Calculated properties

Crystal; System; Theory; Remark; Relaxation volume of the defect with charge -2, electron chemical potential at the VBM [Å3]; V_rel (q = -2, E_F = CBM) [Å3]; Biaxial strain coefficient of the formation energy ((001) plane, tensile strain positive) in charge state -2, Fermi energy at the valence-band maximum [meV/%]; Strain derivative of the defect formation energy for uniaxial stress along [100] (tensile strain positive), charge state -2, E_F at the VBM, minimum over defect orientations [meV/%]; Upper limit over orientations of the formation energy vs. tensile strain slope, uniaxial stress along [100], charge -2, Fermi energy at the valence band edge [meV/%]
alpha-quartz SiO2; Ga(Si)–As(Si) complex, lowest-energy configuration for each charge state; DD-r²SCAN; "the pair may not be bound; not checked against measurements"; 25.9; -15.4; -69; -51; -4